Calculated properties

Compound & Space group & System & Theory & Remark & Result & experiment \\
\hline
CoSi$_{2}$N$_{2}$S$_{2}$ & No. 12 & under 2 GPa & rVV10 & - & net magnetization 0.14 μB/atom & - \\
CsLiZnF6 & P312 & - & DFT (r2SCAN) & without LO-TO splitting & maximum zone-center phonon frequency (no LO-TO splitting) 485 cm-1 & - \\
TaAsO5 & P4/nmm & -2.4% uniaxial strain along [110] & r2SCAN+rVV10 & - & calculated minimum direct energy gap 4.840 eV & - \\
AuCuF6 & R-3 & +3% shear strain between [0001] and [11-20] & DFT (r2SCAN) & - & mean NN distance 1.949 Å; d$_{min}$(Cu–first shell) 1.935 Å; longest center-to-vertex distance in the Cu coordination polyhedron 1.952 Å & - \\
SrCuO$_{6}$I & No. 149 & uniaxial strain ε = -0.75% along [1$\bar{1}$00] & SevenNet-0+D3(BJ) (machine-learned potential) & - & lowest Γ-point phonon frequency excluding acoustic modes (imaginary reported as negative) 109.6 cm-1 & - \\
Sc4SiSe3 & I4/mmm & -2% uniaxial strain along [100] & DFT (r2SCAN) & without LO-TO splitting & maximum zone-center phonon frequency (no LO-TO splitting) 365 cm-1 & - \\
Rb$_{3}$GaF$_{6}$ & No. 2 & - & DD-r2SCANH & - & calculated energy gap 11.94 eV & - \\
rock-salt BaO & Fm-3m & - & DFT-PBEsol & - & calculated energy gap 1.84 eV & band gap = 4.2 eV (single crystal) \\